compound  case  method  remark  length of the breaking Rh-C bond in the transition state [angstrom]  net atomic Bader charges summed over the adsorbate in the transition state [e]  ΔE_ZPE‡ for the forward reaction [eV]
reaction RhCp(CO)2* → RhCp(CO)* + CO* on Rh(111) precovered with 5.1 O per nm²  1.57 nm² cell  rev-vdW-DF2  the saddle has no imaginary mode on a rigid slab  2.88  0.22  0.00